Formula  Space group  System  Theory  Remark  Formation enthalpy [eV/atom]
LaLu5Ru4Ni2  I4/mmm  -  r²SCAN+rVV10  -  -0.42
orthorhombic Ta3Co4Ge4  Immm  -  r²SCAN  -  -0.24
rhombohedral ordered SnS0.25Te0.75  R3m  -  r²SCAN  -  -0.28
monoclinic InYSe2  C2/c  -  WC  doubtful: it includes the strain energy of another functional's geometry  -1.17
tetragonal UNiSn5  P4/mmm  -  PET-OMat-S (machine-learned potential)  -  -0.06
GeSiO4  Cm  Cm order with 50% unlike pairs  AM05  doubtful: it includes the strain energy of another functional's geometry  -2.19
rhombohedral Ti2Mo2C3  R-3m  -  HSE06  -  -0.37
monoclinic Pb2Sn2HgS5  Cm  Cm ordering, 62% unlike pairs  SevenNet-0 (machine-learned potential)  -  -0.41